Calculated properties

GGA-PBEsol run on Nb2Co3Ag in Ama2 finished: formation energy = 0.10 eV/atom
rVV10 run on orthorhombic PdPS in Pbcn, free-standing 2D crystal, 1 layer finished: electron affinity (EA) = 4.79 eV
HSE03+SOC run on orthorhombic ReWSSe3 in Pmn2_1 finished: calculated bandgap = 0.00 eV
rVV10 run on monoclinic SbAsTe3 in C2/m, free-standing 2D crystal, 2 layers finished: electron affinity (EA) = 4.48 eV
MS1 run on AgSbSe3 in C2/m, (100) surface, 13.6 Å film finished: work function φ = 5.24 eV
r²SCAN run on monoclinic In5P3Sb2 in C2, (100) facet, 19.4 Å film finished: electron affinity (EA) = 3.51 eV
r2SCAN+rVV10 run on PdCr2Te6, neutral Cr vacancy (V_Cr) in a sheet, 36-atom cell, from the pure elements (remark: doubtful: it includes the strain energy of another functional's geometry) finished: formation energy = 2.53 eV
r2SCAN+D3(BJ) run on tetragonal Bi2Ag2O2SSe in P4mm, P replacing S (P_S), 1 in 4 finished: calculated largest spacing between adjacent energy levels near the Fermi level = 0.595 eV, calculated energy separation between the highest filled and lowest empty states = 0.000 eV
HSE run on CaMg2AsSb in P3m1, neutral Mg vacancy (4-fold site), 45-atom cell finished: calculated largest spacing between adjacent energy levels near the Fermi level = 1.396 eV, calculated energy separation between the highest filled and lowest empty states = 0.000 eV
r2SCAN+rVV10 run on hexagonal GeI2 in P6_3mc, free-standing 2D crystal, 2 layers finished: m_e* = 0.23 m_e
HSEsol run on hexagonal Al5Co2 in P6_3/mmc, Ga replacing Co (Ga_Co) (12-fold site), 1 in 8 finished: DOS near E_F (about ±0.4 eV) = 0.261 states/eV per atom
r2SCAN+SOC run on tetragonal Hf2Ge in I4/mcm, La replacing Hf (La_Hf), 1 in 16 finished: DOS near E_F (about ±0.4 eV) = 0.461 states/eV per atom
r2SCAN+D3(BJ)-ATM run on tetragonal Sc5SiTe4 in I4/m, (100) facet, 9.1 Å film finished: work function φ = 3.27 eV
HSE12s run on hexagonal YH3O3, (0001) facet, 7.0 Å film finished: electron affinity (EA) = 1.09 eV
r²SCAN run on orthorhombic Zn2In3ScN2 in Amm2 finished: formation energy = -0.22 eV/atom
GGA-PBEsol run on LiZn2GaO4 in I-42m, Cu substituting for Zn, 1 in 8 finished: net magnetic moment of the simulation cell (spin only) = 1 μ_B, largest atomic spin magnetic moment = 0.575 μ_B
r²SCAN run on tetragonal W2SO5 in P4mm (remark: doubtful: the cell and its end members may not have kept one structure) finished: mixing energy relative to WO3 and WS3 in the P4/nmm structure = 23.64 meV/atom
LDA run on cubic BaSi2, Na replacing Si (Na_Si), 1 in 16 (remark: doubtful: it includes the strain energy of another functional's geometry) finished: ΔE_sub = 1.09 eV
GGA-PBEsol run on monoclinic Zn2Ba3Ge4 in C2/m, (110) facet, 8.2 Å film finished: DOS near E_F (about ±0.2 eV) = 0.586 states/eV per atom
HSE run on Sc2S2Te in Immm, (010) surface, 5.1 Å film finished: average nearest-neighbor distance = 2.536 Å, slab thickness between the outermost nuclei = 3.294 Å, minimum atomic pair distance r_min = 2.432 Å
GGA-PBEsol run on hexagonal NiVGe in P6_3mc finished: DOS near E_F (about ±0.4 eV) = 1.017 states/eV per atom, spin polarisation near the Fermi level = 6.98 %, largest atomic spin magnetic moment = 0.167 μ_B
HSE run on hexagonal AlCu5 in P-62m, (10-10) facet, 7.6 Å film (remark: doubtful: it includes the strain energy of another functional's geometry) finished: surface energy = 1.56 J/m^2
r²SCAN run on TaW2ReSe8 in Pmm2 (remark: doubtful: the cells may be in different spin or electronic states, so their differences needn't come from the stated change) finished: DOS near E_F (about ±0.4 eV) = 0.342 states/eV per atom
HSE run on Ni3AuSb8 in R-3, (0001) surface, 10.9 Å film (remark: doubtful: it includes the strain energy of another functional's geometry) finished: surface energy = 1.09 J/m^2